DFT results

Calculations on Cu2CdGeS4 (I-42m) with SCAN+rVV10 (remark: doubtful: it includes the strain energy of another functional's geometry) yield a formation energy of -0.5 eV/atom. With BEEF-vdW, we obtain for La2AsBi (R-3m) (remark: doubtful: it includes the strain energy of another functional's geometry) a formation energy of -1.3 eV/atom.